{"compound": "Ca2PdGa2", "space_group": "C2/m, #12", "method": "r2SCAN", "unscreened plasma energy of free electrons [eV]": 3.28, "least unscreened plasma energy over polarisations [eV]": 2.06, "lowest plasmon [eV]": 12.17, "plasmonic quality −ε1/ε2 at 633 nm": 0.55, "sunlight absorbed by an opaque piece [%]": 37, "daylight through a 10 nm film [%]": 33}
{"compound": "YCuSnTeSe2", "space_group": "Cmcm, #63", "system": "recoil-free γ-ray resonance absorption by tin-119", "method": "r2SCAN+rVV10", "isomer shift against CaSnO3 or SnO2 (Sn) [mm/s]": 3.85, "quadrupole splitting (Sn) [mm/s]": -0.34, "field gradient Vzz (Sn) [×10²¹ V/m²]": 4.05, "field gradient's asymmetry (Sn)": 0.37}